{"formula": "AgInSeTe", "sg": "R3m", "case": "-2.4% biaxial strain in the (0001) plane", "xc": "TM", "cell volume per atom [Å³ per atom]": 30}
{"formula": "Co2AlGa2", "sg": "#164", "case": "constrained to the Co2AlSi2 lattice", "xc": "HSE06", "D(E) averaged from about 0.2 eV below to about 0.2 eV above EF [states/eV per atom]": 0.499, "G_Hill [GPa]": 96.11, "Hill Young's modulus EH [GPa]": 255.4, "C11 [GPa]": 368.6, "C12 [GPa]": 185.5, "C13 [GPa]": 140.3}
{"formula": "Sc5CoGa4", "sg": "#123", "xc": "vdW-DF2", "remark": "doubtful: it includes the strain energy of another functional's geometry", "formation energy from the elements [eV/atom]": -0.4}
{"formula": "RbKLiP", "sg": "#11", "xc": "MVS", "conduction-band effective mass [m0]": 0.26}
{"formula": "Y3ZrIr2Rh2", "sg": "#99", "xc": "vdW-DF-C09", "D(E) averaged from about 0.2 eV below to about 0.2 eV above EF [states/eV per atom]": 0.507}
{"formula": "HfAu2", "sg": "I4/mmm", "case": "at 9 GPa", "xc": "r2SCAN", "cell volume per atom [Å³ per atom]": 17}
{"formula": "CrIr3", "sg": "#221", "case": "+1.5% [111] uniaxial strain", "xc": "TPSS", "cell volume per atom [Å³ per atom]": 14}
{"formula": "PdPt7Sn", "sg": "#44", "xc": "WC", "D(E) averaged from about 0.2 eV below to about 0.2 eV above EF [states/eV per atom]": 1.031}
{"formula": "NaBrF2", "sg": "#166", "case": "-3.6% (0001) biaxial strain, out-of-plane dimension fixed", "xc": "WC", "strain energy Es [meV/atom]": 8.152, "direction-averaged in-plane stress σip (positive for tension) [GPa]": -2.116}
{"formula": "Ge2TiCl7F", "sg": "#8", "xc": "LDA", "remark": "doubtful: it includes the strain energy of another functional's geometry", "formation energy from the elements [eV/atom]": -1.5}
{"formula": "Mn5Co", "sg": "#189", "xc": "MS-B86bl", "cell volume per atom [Å³ per atom]": 10}
{"formula": "Fe3Al", "sg": "Fm-3m", "case": "-2.4% uniaxial strain along [111]", "xc": "r2SCAN", "remark": "doubtful", "orbital moment m_orb of the most strongly magnetic element [Bohr magnetons]": 0.057, "strain energy Es [meV/atom]": 3.768, "tension-positive uniaxial stress [GPa]": -5.208}